{"formula": "GaN (gallium(III) nitride)", "case": "point defect Cu_Ga, 1×10^20 uncharged defects per cm³, each with 2 unpaired electrons, mean over directions", "xc": "PBEsol (partly with r²SCAN force constants) + T-matrix and Boltzmann transport", "remark": "the same calculation in r2SCAN missed its lab check; leaves out scattering by the defect's spin or reorientation; rough, as its electronic state depends on the k-points; sensitive to a small gap between the defect's levels", "suppression of the phonon thermal conductivity at 300 K [%]": 67, "excess thermal resistivity at 300 K [m K/kW]": 9.2}
{"formula": "4H-silicon carbide", "case": "point defect Rh_C, 4H polytype, C k site, charge state -1, Rh relaxed off-site, free-carrier scattering neglected, defect concentration 1×10²⁰ cm⁻³, directionally averaged", "xc": "HSE06 (partly with r²SCAN force constants) + T-matrix and Boltzmann transport", "remark": "the same calculation in r2SCAN missed its lab check on dopants that give free carriers; the defect's scattering is probably a little low; from a small supercell, whose images affect the defect strongly", "suppression of the phonon thermal conductivity at 300 K [%]": 69, "excess thermal resistivity at 300 K [m K/kW]": 4.6}
{"formula": "AlN (aluminum nitride)", "case": "point defect Ruᵢ, q = +2, defect density 1×10²⁰ cm⁻³, without phonon-carrier scattering, orientational average", "xc": "PBEsol (partly with r²SCAN force constants) + T-matrix and Boltzmann transport", "remark": "the same calculation in r2SCAN missed its lab check on dopants that give free carriers; the defect's scattering is probably a little low", "suppression of the phonon thermal conductivity at 300 K [%]": 66, "excess thermal resistivity at 300 K [m K/kW]": 6.2}
{"formula": "rutile stannic oxide", "sg": "P4₂/mnm", "case": "point defect P_O, defect charge +3, off-center P resembling an interstitial next to a vacancy, scattering by free carriers excluded, 1e20 defects per cm³, mean over crystal directions", "xc": "HSE06 (partly with r²SCAN force constants) + T-matrix and Boltzmann transport", "remark": "the same calculation in r2SCAN missed its lab check on dopants that give free carriers; the defect's scattering is probably a little low", "suppression of the phonon thermal conductivity at 300 K [%]": 56, "excess thermal resistivity at 300 K [m K/kW]": 27}